When Al3In2P3Sb2 (11-20) (space group R3m, rhombohedral) (thickness t = 8.3 Å) is calculated with PET-OMAD-S (machine-learned potential), the surface energy σ is 0.55 J m-2.